According to GGA-PBEsol, PdPtCuAl (space group Fmmm) has a bulk elastic modulus of 201 GPa.
According to MACE-MPA-0 (machine-learned potential), KRuPb2O6 (space group P21/c) (remark: doubtful) has a bulk elastic modulus of 51 GPa.